Calculated properties

H-terminated Si(110) (apart from the reaction site), band of the bend of SiH bonded to three Si (8 modes per cell) at the reacting site after the step SiCl4(g) → SiCl3* + Cl* (at two bonded surface atoms (bare Si and bare Si)), 1.3 nm² supercell; GGA-PBEsol (remark: the product may have lower forms); intensity-weighted centroid of the harmonic frequencies 592 cm^-1
alpha-alumina, Si-for-Al substitution neighboring an Y-for-Al substitution, charge 0, spin 1/2, about C3 symmetry, nucleus: Al with 6 O at 1.77 to 2.11 Å, 2.91 Å from the atom with the most spin, mean of 3 alike; HSE (remark: this charge is never the stable one); quadrupole coupling constant C_Q(²⁷Al) -8.18 MHz; η_Q 0.46; local spin population from Voronoi analysis -0.001 electrons
product complex in the WO(SiCl3)F3 + SiCl3F silylation channel of the gas-phase WOF4 + Si2Cl6 reaction, spin multiplicity 1; ωB97M-V//ωB97X-D3(BJ) (remark: not checked against measurements); enthalpy at 298 K with respect to the infinitely separated reactants -41.4 kJ mol⁻¹
amorphous In-Ga-Zn-O (In:Ga:Zn = 2:3:1), O atom (bonded to 1 In, 1 Ga and 1 Zn at 1.83 to 2.09 Å), no defects, quench #7; r2SCAN with semicore states (remark: such values missed their lab check; a learned potential made the glass); oxygen-17 quadrupolar coupling C_Q 5.86 MHz